When MeSO3H adsorbed on dried amorphous SiO2, with strained, exposed Si and 1.4 free OH per nm² (non-dissociative adsorption, θ = 0.69 nm⁻²) is calculated with r²SCAN+rVV10 (remark: one small patch, and a learned potential made the glass; the surface is metastable, as it has a lower form; at best metastable, as a reacted form is lower in r2SCAN+rVV10), the deformation energy of the surface is 1.23 eV, the deformation energy of the adsorbate is 0.63 eV, the interaction energy of the deformed adsorbate and surface is -3.19 eV and the nonlocal dispersion term of the adsorption energy is -0.32 eV.
We ran r²SCAN+rVV10 on adsorbed SiH3 on amorphous HfO2 at an OH coverage of 6.7 groups per nm² (non-dissociative adsorption, θ = 0.84 nm⁻²) (remark: one small patch, and a learned potential made the glass) and found that its deformation energy of the surface is 2.19 eV, its deformation energy of the adsorbate is 0.02 eV, its interaction energy of the deformed adsorbate and surface is -3.15 eV, its nonlocal dispersion term of the adsorption energy is -0.24 eV, its zero-point energy change on adsorption is 0.16 eV and its highest harmonic wavenumber of the adsorbate is 2214 cm-1.